Computed values

| compound | space group | case | functional | density of states within about 0.2 eV of the Fermi energy [states/eV per atom] |
|---|---|---|---|---|
| WAs₂ (tungsten diarsenide) | No. 12 | uniaxial [010] strain of +3% | MS2 | 0.425 |